Formula, Symmetry, Method, Result
Sc2Ga3Si2, "C2/m, #12", r2SCAN meta-GGA, stiffness coefficient c44 76.3 GPa; stiffness coefficient c55 64.3 GPa; stiffness coefficient c66 59.0 GPa; stiffness coefficient c15 5.9 GPa; stiffness coefficient c25 2.5 GPa; stiffness coefficient c35 15.5 GPa
Sr2InSn6, Immm, r2SCAN meta-GGA, interband contribution to ε2 at 3 eV 17; interband contribution to ε2 at 5 eV 4.2
SrAg2InSn, "Imm2, #44", r2SCAN meta-GGA, atomic volume 25.6 Å³/atom
ZnSn2Se4, C2, r2SCAN+rVV10, ratio of bulk modulus to shear modulus 2.30; longitudinal sound velocity vL 3.08 km/s; shear sound velocity 1.61 km/s; mean acoustic wave velocity 1.81 km/s; Debye temperature 176 K; κ_min 0.38 W m-1 K-1